DFT results

Q: What does r²SCAN give for an O atom (bonded to 1 In and 2 Ga; 2.88 Å from the defect) at interstitial H (charge -1; as H on metal; nearest metals Ga at 1.7 Å, In at 2.1 Å, Ga at 2.5 Å, Ga at 3.1 Å and Ga at 3.4 Å) in amorphous indium-gallium oxide (1:2 In:Ga) (remark: not checked against measurements; a learned potential made the glass; usually not the lowest form at this charge; without the cell's charged background, about 0.2 eV higher per unit of positive charge; with the core hole its sign may differ)?
A: The initial-state ΔBE(O 1s) vs. the O mean in the defect-free film is -0.13 eV and the change in the atom's initial-state O 1s binding energy on introducing the defect is -0.08 eV.